Calculated properties

crystal, space group, system, theory, remark, result
ZrV2C2, Immm, -, DFT (PBEsol), without LO-TO splitting, highest zone-center phonon 704 cm⁻¹
Ti3NbPdPt, I4/mmm, -, hybrid DFT (HSE06), -, formation energy -0.6 eV per atom
Cd2Si2PSb3, C2, -, DFT (PBEsol), -, hole mass (harmonic mean over directions) 0.089 m_e; shear modulus (Hill average) 26.63 GPa; Young's modulus (Hill average) 69.15 GPa; highest zone-centre vibration of the computed cell 428.5 cm⁻¹; Poisson's ratio (Hill average) 0.298; longitudinal speed of sound in a polycrystal 4.236 km/s
A15 V3Si, Pm-3n, -3% uniaxial strain along [110], hybrid DFT (HSE06), -, lowest optical phonon at the zone centre (negative if imaginary) -80.28 cm⁻¹
Si2GeSn, Fmm2, at 1 GPa, GFN1-xTB (tight binding), -, volume 26 Å³ per atom
MgZnS2, R-3m, -, N12, -, volume 22 Å³ per atom
IrRhIn2, Fm-3m, -, BEEF-vdW, -, volume 17 Å³ per atom
Co2NiCu3Sn6, R-3, at 16 GPa, DFT (PBEsol), -, volume 16 Å³ per atom
LaPtIn3, Fmm2, -, PBEsol+SOC, -, density of states within about 0.4 eV of the Fermi level 0.489 states/eV per atom
YSeCl, F-43m, -, DFT (PBEsol), -, bulk modulus 66 GPa
MgZn4SSe4, I-4m2, -1% uniaxial strain along [001], DFT (r2SCAN), -, volume 23 Å³ per atom
Mg2CdHgZn2Te6, P2, -, hybrid DFT (HSE06), -, density 5.984 g/cm³; mean distance to the nearest neighbour 2.765 Å; lattice constant a 4.552 Å; lattice constant b 10.18 Å; lattice constant c 7.531 Å; β of the conventional cell 90.09 °
SrMoO4, C2/c, on the lattice of HgMoO4, hybrid DFT (HSE06), -, calculated smallest direct gap 4.525 eV
LiAgGa2S4, I-42m, +2.4% biaxial strain in the (001) plane, DFT (r2SCAN), -, lowest optical phonon at the zone centre (negative if imaginary) 61.47 cm⁻¹
ZrWN, P31m, -, hybrid DFT (HSE06), doubtful: it includes the strain energy of another functional's geometry, formation energy -0.8 eV per atom
LaCuAs2, R-3m, -, TM, -, formation energy -0.6 eV per atom
IrSiGe, Pmn21, -, DFT (PBEsol), -, density of states within about 0.2 eV of the Fermi level 0.329 states/eV per atom; shear modulus (Hill average) 76.14 GPa; Young's modulus (Hill average) 197.8 GPa; Poisson's ratio (Hill average) 0.299; longitudinal speed of sound in a polycrystal 5.141 km/s; transverse speed of sound in a polycrystal 2.752 km/s
Ga2Al3P3Sb2, R3m, on the lattice of Ga2Al3P3As2, DFT (PBEsol), -, density of states within about 0.2 eV of the Fermi level 0.075 states/eV per atom
Mg3Ga3Si2TaO14, P321, -, SevenNet-0 (machine-learned potential), without LO-TO splitting, highest zone-center phonon 993 cm⁻¹
MoSi5Ge6, P3m1, -, DFT (PBEsol), -, lowest optical phonon at the zone centre (negative if imaginary) 19.15 cm⁻¹
In3Al3Sb2As4, P3m1, at 1 GPa, r2SCAN+D4, -, volume 27 Å³ per atom
LiLa2AuO2Se2, P-4m2, -, MACE-MPA-0 (machine-learned potential), -, shear modulus (Hill average) 20.38 GPa; Young's modulus (Hill average) 55.61 GPa; elastic constant C11 134.5 GPa; elastic constant C12 46.70 GPa; elastic constant C13 48.13 GPa; elastic constant C33 79.50 GPa
CaNi4GeP2, P4/mmm, -, DFT (r2SCAN), -, formation energy -0.6 eV per atom
Rh5Ni, P4/mmm, at 4 GPa, r2SCAN+rVV10, -, density of states within about 0.2 eV of the Fermi level 1.312 states/eV per atom